First-principles data

1. MnCl2 (space group I-42d): r²SCAN+U density 2.47 g/cm^3, energy relative to competing phases 79 meV per atom; vs experimental value: MnCl2 (scacchite, R-3m): density 3 g/cm³ (X-ray cell)
2. Na3Cr4F12 (space group R-3): r²SCAN+U density 3.38 g/cm^3, energy relative to competing phases 41 meV per atom
3. ThGeI6 (space group P-31c): r²SCAN+rVV10 density 5.43 g/cm^3, energy relative to competing phases 57 meV per atom, E_coh 3.32 eV per atom
4. KLi2BO3 (space group Pnma): r²SCAN density 2.28 g/cm^3, energy relative to competing phases -4 meV per atom, E_coh 5.00 eV per atom; vs experimental value: density 2.2 g/cm³ (single crystal, directly measured density)
5. ilmenite-type CdTiO3: r²SCAN+rVV10 density 5.91 g/cm^3, energy relative to competing phases -31 meV per atom, E_coh 5.56 eV per atom; vs experimental value: density 5.8 g/cm³ (ilmenite)
6. Ta14Os2PdSe2 (space group I4/mmm), no spin: r²SCAN+rVV10 density 15.82 g/cm^3, E_coh 7.85 eV per atom, DOS at the Fermi level 0.687 per eV per atom
7. CaBr2F8 (space group P4/mcc): r²SCAN density 3.06 g/cm^3, energy relative to competing phases -4 meV per atom, E_coh 2.90 eV per atom
8. GeNBr (space group Pca21): r²SCAN+rVV10 density 4.40 g/cm^3, energy relative to competing phases 0 meV per atom, E_coh 3.86 eV per atom